Computed values

r2SCAN+D4 predicts that Pt2Te3 [No. 166] has an E_form of -0.43 eV atom⁻¹.
HSE predicts that strontium oxide (SrO) [No. 194] has an E_form of -2.67 eV atom⁻¹. Experimentally, SrO (Fm-3m) has a formation enthalpy of -589.1 kJ/mol, or -3.053 eV/atom (298 K).